Crystal	Space group	Case	Functional	Remark	Total spin magnetic moment of the cell [μB]	Maximum spin magnetic moment on a single atom [μB]
wurtzite InAs	#186	In-site Se, substituted fraction x = 1/18	r2SCAN+rVV10	doubtful: the moment doesn't fit the electron count, so bands are partly filled on this k-mesh	0.750	0.201
K<sub>2</sub>NaCoN<sub>6</sub>O<sub>12</sub>	#202	neutral Co-on-N antisite, 44-site supercell	SCAN+rVV10	-	1.998	1.521